Calculated properties

## tetragonal FeRb4S4 (space group P42/nmc)
r2SCAN+rVV10 results
electron density of states mass: 2.5 m_e
effective density of conduction states at 300 K: 1e+20 per cm³
distance to the next conduction band of its spin: 0.00 eV
distance to the conduction bottom of the other spin: 1.14 eV
hole mass: 2.6 m_e
hole density of states mass: 4.0 m_e

## monoclinic C8H12N6O7 (space group P21)
r2SCAN+rVV10 results
electron density of states mass: 8.2 m_e
effective density of conduction states at 300 K: 5.8e+20 per cm³
distance to the next conduction band: 0.00 eV
hole mass: 27 m_e
hole density of states mass: 13 m_e
effective density of valence states at 300 K: 1.2e+21 per cm³

## Ba2MgSnSe5 (space group Cmc21)
r2SCAN+rVV10 results
electron density of states mass: 0.22 m_e
effective density of conduction states at 300 K: 2.6e+18 per cm³
distance to the next conduction band: 0.85 eV
hole mass: 2.1 m_e
hole density of states mass: 2.4 m_e
effective density of valence states at 300 K: 9.4e+19 per cm³

## tetragonal ReAc2O5 (space group I4/m)
r2SCAN meta-GGA results
electron density of states mass: 10 m_e
effective density of conduction states at 300 K: 8.5e+20 per cm³
distance to the next conduction band: 0.42 eV
hole mass: 4.2 m_e
hole density of states mass: 14 m_e
effective density of valence states at 300 K: 1.3e+21 per cm³

## Y3ONTe2 (space group Pnma)
r2SCAN meta-GGA results
electron density of states mass: 3.4 m_e
effective density of conduction states at 300 K: 1.6e+20 per cm³
distance to the next conduction band: 0.00 eV
hole mass: 0.46 m_e
hole density of states mass: 1.9 m_e
effective density of valence states at 300 K: 6.5e+19 per cm³

## triclinic C7H9BrClNO4 (space group P-1)
r2SCAN+rVV10 results
electron density of states mass: 4.1 m_e
effective density of conduction states at 300 K: 2.1e+20 per cm³
distance to the next conduction band: 0.06 eV
hole mass: 4.8 m_e
hole density of states mass: 4.5 m_e
effective density of valence states at 300 K: 2.4e+20 per cm³

## w-BN (space group P63mc)
r2SCAN meta-GGA results
electron density of states mass: 0.67 m_e
effective density of conduction states at 300 K: 1.4e+19 per cm³
hole mass: 0.92 m_e
hole density of states mass: 1.5 m_e
effective density of valence states at 300 K: 4.6e+19 per cm³
distance to the next valence band: 0.00 eV

## orthorhombic NaB3H8 (space group Pmn21)
r2SCAN+rVV10 results
electron density of states mass: 3.1 m_e
effective density of conduction states at 300 K: 1.4e+20 per cm³
distance to the next conduction band: 0.48 eV
hole mass: 2.5 m_e
hole density of states mass: 4.8 m_e
effective density of valence states at 300 K: 2.6e+20 per cm³

## rhombohedral NiPbSr3O6 (space group R-3c)
r2SCAN+U results
electron density of states mass: 0.42 m_e
effective density of conduction states at 300 K: 6.9e+18 per cm³
distance to the next conduction band of its spin: 0.71 eV
hole mass: 7.4 m_e
hole density of states mass: 15 m_e
effective density of valence states at 300 K: 1.4e+21 per cm³

## CuInHfS3 (space group Cmcm)
r2SCAN meta-GGA results
electron density of states mass: 1.1 m_e
effective density of conduction states at 300 K: 2.8e+19 per cm³
distance to the next conduction band: 0.05 eV
hole mass: 0.63 m_e
hole density of states mass: 1.1 m_e
effective density of valence states at 300 K: 2.9e+19 per cm³

## triclinic C12H8O3S (space group P-1)
r2SCAN+rVV10 results
electron density of states mass: 3.2 m_e
effective density of conduction states at 300 K: 1.4e+20 per cm³
distance to the next conduction band: 0.39 eV
hole mass: 8.4 m_e
hole density of states mass: 8.9 m_e
effective density of valence states at 300 K: 6.6e+20 per cm³

## triclinic SnNiCu2Se4 (space group P1)
r2SCAN meta-GGA results
electron density of states mass: 6.5 m_e
effective density of conduction states at 300 K: 4.2e+20 per cm³
distance to the next conduction band of its spin: 0.01 eV
hole mass: 1.5 m_e
hole density of states mass: 2.5 m_e
effective density of valence states at 300 K: 9.6e+19 per cm³

## tetragonal ordered Cd0.5Zn0.5S2C2N2 (space group I-4)
r2SCAN meta-GGA results
electron density of states mass: 2.8 m_e
effective density of conduction states at 300 K: 1.2e+20 per cm³
distance to the next conduction band: 0.74 eV
hole mass: 10 m_e
hole density of states mass: 12 m_e
effective density of valence states at 300 K: 1e+21 per cm³

## trigonal PdAcTeO6 (space group P-31c)
r2SCAN meta-GGA results
electron density of states mass: 4.5 m_e
effective density of conduction states at 300 K: 2.4e+20 per cm³
distance to the next conduction band of its spin: 0.00 eV
hole mass: 13 m_e
hole density of states mass: 11 m_e
effective density of valence states at 300 K: 8.8e+20 per cm³

## rhombohedral Cs8H3Br4Cl (space group R-3m)
r2SCAN+rVV10 results
electron density of states mass: 0.62 m_e
effective density of conduction states at 300 K: 1.2e+19 per cm³
distance to the next conduction band: 0.19 eV
hole mass: 15 m_e
hole density of states mass: 13 m_e
effective density of valence states at 300 K: 1.1e+21 per cm³

## CaYAgTe3 (space group Cmcm)
r2SCAN+rVV10 results
electron density of states mass: 1.0 m_e
effective density of conduction states at 300 K: 2.6e+19 per cm³
distance to the next conduction band: 0.05 eV
hole mass: 0.53 m_e
hole density of states mass: 0.73 m_e
effective density of valence states at 300 K: 1.6e+19 per cm³

## C18H20CuN6O8 (space group P-1)
r2SCAN+rVV10 results
electron density of states mass: 7.4 m_e
effective density of conduction states at 300 K: 5e+20 per cm³
distance to the next conduction band of its spin: 1.08 eV
distance to the conduction bottom of the other spin: 1.11 eV
hole mass: 30 m_e
hole density of states mass: 8.6 m_e

## monoclinic RbCO2N4 (space group C2/c)
r2SCAN meta-GGA results
electron density of states mass: 11 m_e
effective density of conduction states at 300 K: 9e+20 per cm³
distance to the next conduction band: 0.08 eV
hole mass: 21 m_e
hole density of states mass: 21 m_e
effective density of valence states at 300 K: 2.4e+21 per cm³

## monoclinic MoTaO5 (space group C2/c)
r2SCAN+U results
electron density of states mass: 1.6 m_e
effective density of conduction states at 300 K: 5.2e+19 per cm³
distance to the next conduction band of its spin: 0.14 eV
distance to the conduction bottom of the other spin: 0.50 eV
hole mass: 1.4 m_e
hole density of states mass: 2.1 m_e

## orthorhombic MgTmRbTe3 (space group Cmcm)
r2SCAN+rVV10 results
electron density of states mass: 0.62 m_e
effective density of conduction states at 300 K: 1.2e+19 per cm³
distance to the next conduction band: 0.24 eV
hole mass: 0.58 m_e
hole density of states mass: 0.88 m_e
effective density of valence states at 300 K: 2.1e+19 per cm³

## monoclinic Ba2CuO6H6 (space group P21/c)
r2SCAN meta-GGA results
electron density of states mass: 15 m_e
effective density of conduction states at 300 K: 1.5e+21 per cm³
distance to the next conduction band of its spin: 1.93 eV
hole mass: 27 m_e
hole density of states mass: 16 m_e
effective density of valence states at 300 K: 1.6e+21 per cm³

## triclinic C16H12N2O4PbS (space group P-1)
r2SCAN+rVV10 results
electron density of states mass: 8.4 m_e
effective density of conduction states at 300 K: 6.1e+20 per cm³
distance to the next conduction band: 0.01 eV
hole mass: 11 m_e
hole density of states mass: 11 m_e
effective density of valence states at 300 K: 8.9e+20 per cm³

## cubic AgAsF6 (space group Fm-3m)
r2SCAN meta-GGA results
electron density of states mass: 0.58 m_e
effective density of conduction states at 300 K: 1.1e+19 per cm³
distance to the next conduction band: 4.37 eV
hole mass: 4.0 m_e
hole density of states mass: 16 m_e
effective density of valence states at 300 K: 1.6e+21 per cm³

## monoclinic Tl3Fr2Cl5 (space group C2/m)
r2SCAN+rVV10 results
electron density of states mass: 1.6 m_e
effective density of conduction states at 300 K: 5.2e+19 per cm³
distance to the next conduction band: 0.31 eV
hole mass: 2.8 m_e
hole density of states mass: 4.8 m_e
effective density of valence states at 300 K: 2.7e+20 per cm³

## angelellite (Fe4O11As2)
r2SCAN+U results
electron density of states mass: 12 m_e
effective density of conduction states at 300 K: 1.1e+21 per cm³
distance to the next conduction band of its spin: 0.03 eV
hole mass: 5.6 m_e
hole density of states mass: 8.6 m_e
effective density of valence states at 300 K: 6.3e+20 per cm³

## GdGaF6 (space group R-3)
r2SCAN meta-GGA results
electron density of states mass: 45 m_e
effective density of conduction states at 300 K: 7.6e+21 per cm³
distance to the next conduction band of its spin: 0.06 eV
distance to the conduction bottom of the other spin: 0.78 eV
hole mass: 7.1 m_e
hole density of states mass: 12 m_e

## C8H14N2O2 (space group P-1)
r2SCAN+rVV10 results
electron density of states mass: 9.5 m_e
effective density of conduction states at 300 K: 7.4e+20 per cm³
distance to the next conduction band: 0.03 eV
hole mass: 14 m_e
hole density of states mass: 11 m_e
effective density of valence states at 300 K: 8.8e+20 per cm³

## monoclinic Tm2PrCs3Se6 (space group C2/m)
r2SCAN+rVV10 results
electron density of states mass: 1.2 m_e
effective density of conduction states at 300 K: 3.2e+19 per cm³
distance to the next conduction band: 0.49 eV
hole mass: 0.78 m_e
hole density of states mass: 1.5 m_e
effective density of valence states at 300 K: 4.4e+19 per cm³

## Tl2TiI4Br2 (space group C2/m)
r2SCAN+rVV10 results
electron density of states mass: 1.9 m_e
effective density of conduction states at 300 K: 6.4e+19 per cm³
distance to the next conduction band: 0.13 eV
hole mass: 0.91 m_e
hole density of states mass: 1.9 m_e
effective density of valence states at 300 K: 6.7e+19 per cm³

## orthorhombic HfScLiS4 (space group Imma)
r2SCAN meta-GGA results
electron density of states mass: 0.53 m_e
effective density of conduction states at 300 K: 9.7e+18 per cm³
distance to the next conduction band: 0.05 eV
hole mass: 0.97 m_e
hole density of states mass: 1.4 m_e
effective density of valence states at 300 K: 4.3e+19 per cm³

## rhombohedral Co3NiMgO8 (space group R-3m)
r2SCAN+U results
electron density of states mass: 1.6 m_e
effective density of conduction states at 300 K: 5.2e+19 per cm³
distance to the next conduction band of its spin: 0.17 eV
distance to the conduction bottom of the other spin: 0.14 eV
hole mass: 2.9 m_e
hole density of states mass: 4.3 m_e

## tetragonal Cs4OBr2 (space group I4/mmm)
r2SCAN+rVV10 results
electron density of states mass: 0.42 m_e
effective density of conduction states at 300 K: 6.9e+18 per cm³
distance to the next conduction band: 0.95 eV
hole mass: 1.1 m_e
hole density of states mass: 6.1 m_e
effective density of valence states at 300 K: 3.8e+20 per cm³